DFT results

With HSE06, we obtain for a substitutional S atom (S_Si) in diamond cubic Si (space group Fd-3m) (N↑ − N↓ equivalent to 1 μB at q = +1 and 0 μB at q = 0) (remark: such energies were too low in their lab check) a vertical transition energy for radiative electron capture, initial charge state +1 of 0.21 eV, a vertical optical ionization energy, electron to the conduction band, initial charge state 0 of 0.25 eV, a vertical emission energy for radiative capture of a hole by the defect in charge state 0 of 0.88 eV and a vertical absorption energy for exciting a valence band electron to the defect at charge +1 of 0.92 eV. With r2SCAN, we obtain for a vacant O site (Va_O) in alpha-Al2O3 (N↑ − N↓ equivalent to 0 μB at q = +2 and 1 μB at q = +1) (remark: such energies were too low in their lab check) a vertical transition energy for radiative electron capture, initial charge state +2 of 2.99 eV, a vertical optical ionization energy, electron to the conduction band, initial charge state +1 of 6.05 eV, a vertical emission energy for radiative capture of a hole by the defect in charge state +1 of 1.10 eV and a vertical absorption energy for exciting a valence band electron to the defect at charge +2 of 4.16 eV.